First-principles data

With DFT-PBEsol, we obtain for Ti₂Sr₂Ba₂Se₇S (P1) a bulk modulus K of 32 GPa.
Calculations on Y7InO12 (Pm) with DFT-PBEsol (remark: without LO-TO splitting) yield a highest Γ-point phonon frequency of 589 cm⁻¹.
Calculations on AlGa₃BAs₅ (R3m) (at the lattice parameters of Ga₃AlBP₅) with PET-MAD-S 1.6 (machine-learned potential) yield a wavenumber of the lowest-lying optical phonon at the Brillouin zone centre (negative if imaginary) of 46.02 cm⁻¹.
With DFT (LDA), we obtain for KRbAg2O4 (Amm2) a CBM effective mass of 1.08 mₑ.
With DFT (r2SCAN), we obtain for WZrTa₂C₂ (P3m1) (remark: doubtful) a ρph(300 K) in the ab plane of 34.08 μΩ·cm, a ρph(300 K) along c of 57.21 μΩ·cm, an electron-phonon coupling constant λ of 0.131 and a mean free path le of conduction electrons at 300 K of 16.78 nm.
With DFT-PBEsol, we obtain for In₄AlP₄Sb (P1) (remark: doubtful) an average high-frequency dielectric constant of 11.86 and a static refractive index n(0) averaged over directions of 3.443.
With DFT-PBEsol, we obtain for CaLa2Ga (P4mm) a ρ0λ averaged over transport directions of 16.41 10⁻¹⁶ Ω m², a product of resistivity and electron mean free path in the ab plane of 14.12 10⁻¹⁶ Ω m², a (ρλ)_c of 24.24 10⁻¹⁶ Ω m², a νH of 0.248, a polycrystalline longitudinal sound velocity of 3.155 km/s and a transverse sound velocity vt of the polycrystalline aggregate of 1.827 km/s.
Experiment gives unstrained MgSe (zincblende, F-43m) a band gap of 4.0 eV. Calculations on rock-salt MgSe (Fm-3m) (-3% uniaxial strain along [111]) with PBEsol+D3 yield a calculated Eg (direct) of 2.502 eV.
Calculations on AgSbTe2 (R-3m) with DFT-PBEsol yield a θD from elastic constants of 189.8 K.
Calculations on AlIn₂Sc₂N₅ (R3m) with DFT (LDA) yield a CBM effective mass of 0.57 mₑ.
With PET-OMat-S (machine-learned potential), we obtain for RhPd (I41/amd) (remark: without LO-TO splitting) a highest Γ-point phonon frequency of 226 cm⁻¹.
Calculations on WNb₄ (I4/m) (+1.5% (001) biaxial strain, out-of-plane dimension fixed) with MACE-MPA-0 (machine-learned potential) yield a wavenumber of the lowest-lying optical phonon at the Brillouin zone centre (negative if imaginary) of 125.5 cm⁻¹.